First-principles data

formula, space group, system, theory, result
GeSi7, R3m, -4.5% biaxial strain in the (0001) plane, PET-OMAD-S (machine-learned potential), strain energy 51.11 meV per atom; mean in-plane stress σ∥ (positive = tensile) -9.421 GPa
MoW₂TaS₈, #25, -, DFT-r2SCAN, average DOS within approximately ±0.4 eV of the Fermi level 0.247 states/eV per atom